DFT results

r2SCANh gives Ba3Nb5O14N [P1] a magnetic moment of 0.0 μB/atom. DFT-r2SCAN predicts that Sc2WB6 [R-3m] has a magnetic moment of 0.0 μB/atom. DFT-r2SCAN gives TaAlBa2O6 [Fm-3m, cubic] a magnetic moment of 0.0 μB/atom. DFT-PBEsol gives Ti2ReSi [Ama2] a magnetic moment of 0.0 μB/atom. r2SCAN+U gives spinel Rh2MgO4 a magnetic moment of 0.0 μB/atom. DFT-HSE06 predicts that SrLaAlO4 [P21/c] has a magnetic moment of 0.0 μB/atom. r2SCAN+rVV10 predicts that InGe2As [Pmn2_1, orthorhombic] has a magnetic moment of 0.0 μB/atom. r2SCAN+rVV10 predicts that VO2H [R3m, rhombohedral] has a magnetic moment of 0.0 μB/atom. DFT-r2SCAN gives Ti2YLiO6 [Pmc2_1, orthorhombic] a magnetic moment of 0.0 μB/atom. r2SCAN+rVV10 gives (OF2)(PF5) [Pmn21] a magnetic moment of 0.0 μB/atom. DFT-r2SCAN gives PdZn4O5 [P4_2/mmc, tetragonal] a magnetic moment of 0.0 μB/atom. r2SCAN+rVV10 gives chalcopyrite GaSb0.5As0.5 a magnetic moment of 0.0 μB/atom. DFT-r2SCAN predicts that SnCu4Li [F-43m, cubic] has a magnetic moment of 0.0 μB/atom. r2SCAN+rVV10 gives Hf2PtCaO6 [Cmmm, orthorhombic] a magnetic moment of 0.0 μB/atom. HSEsol predicts that Cd3MgSi4P8 [P-4, tetragonal] has a magnetic moment of 0.0 μB/atom. DFT-r2SCAN gives NbGaO4 [P2_1/c, monoclinic] a magnetic moment of 0.0 μB/atom.